First-principles data

Ca3NiZn3 (space group C2/m) was studied in r2SCAN meta-GGA, where its closest Ni–Zn contact distance equals 2.43 Å, its minimum Zn–Zn interatomic distance equals 2.58 Å, its closest Ca–Zn contact distance equals 2.99 Å and its closest Ca–Ni contact distance equals 3.04 Å.